Computed values

formula & case & theory & remark & result \\
\hline
pristine (111) facet of Ni & ordered monolayer of the amine C18H39N (R-NH2 → RNH2*, R = octadecyl), coverage 4.81 molecules nm⁻², 1 per surface cell & r2SCAN+rVV10 on rev-vdW-DF2 geometries & this kind of calculation missed its lab check; such changes were mostly too negative & WF shift vs. uncoated substrate -3.05 eV \\
m-zirconium(IV) oxide & Ga replacing Zr neighboring C replacing O (Ga_Zr–C_O), charge +2, spin 1/2, on the O site with 3 Zr at a mean 2.09 Å, about C1 symmetry, nucleus: Zr with 7 O at 2.05 to 2.28 Å, 3.11 Å from the atom with the most spin & DD-PBE0 on HSE06 geometries & the isotropic part is numerically unsure by about 3 MHz; the isotropic part lacks core polarization & isotropic hyperfine parameter a for zirconium-91 -11.0 MHz \\
clean (110) facet of NiAl & ordered monolayer of the phosphonic acid C11H23O3P (R-PO(OH)2 → RPO3H* + ½ H2, R = undec-10-enyl) & BEEF-vdW on rev-vdW-DF2 geometries & this kind of calculation missed its lab check & surface coverage giving the lowest energy per molecule, out of 3.46 and 4.33 4.33 molecules/nm² \\
beta-trisilicon tetranitride & Re replacing Si (Re_Si), charge +2, spin 1/2, about Cs symmetry, nucleus: Re with 4 N at 1.84 to 1.87 Å, part of the defect and with the most spin & HSE06 & - & net unpaired spin inside the atomic Voronoi polyhedron 0.662 electrons; net s-electron spin within the atom's projector augmented-wave sphere 0.008 electrons; Np↑ − Np↓ in the atom's PAW sphere 0.004 electrons; integrated d spin density inside the atomic PAW sphere 0.674 electrons \\